Cu2CaGe2 [I4/mmm] by DFT (r2SCAN) => DOS within ~0.2 eV of EF 0.297 states/eV per atom, unscreened plasma energy averaged over polarisation directions 6.003 eV, basal-plane Drude plasma energy ħω_p 5.470 eV, unscreened plasma frequency along c 6.946 eV, (ρλ)_avg over directions 12.56 10⁻¹⁶ Ω m², resistivity–mean free path product in the basal plane 14.75 10⁻¹⁶ Ω m²
ScPdNi4 [F-43m], -1.5% uniaxial strain along [110] by DFT (LDA) => DOS within ~0.2 eV of EF 1.169 states/eV per atom, energy relative to the unstrained structure 2.231 meV/atom, uniaxial normal stress (compression negative) -4.125 GPa
Mo2P3 [P-6m2] by vdW-DF => DOS within ~0.2 eV of EF 0.242 states/eV per atom
TiMoCN [R3m], external pressure of 7.5 GPa by DFT (r2SCAN) => DOS within ~0.2 eV of EF 0.360 states/eV per atom, average electron speed at the Fermi level 5.619 10⁵ m/s
W5Ti [P-3m1] by SG4 => DOS within ~0.2 eV of EF 0.494 states/eV per atom
PtV4 [C2/m] by hybrid DFT (HSE06) => DOS within ~0.2 eV of EF 0.663 states/eV per atom
ZnPdLaSi2 [I-4m2] by r2SCAN+SOC => DOS within ~0.2 eV of EF 0.240 states/eV per atom
TiTaAlC [P-6m2] by HSE12s => DOS within ~0.2 eV of EF 0.272 states/eV per atom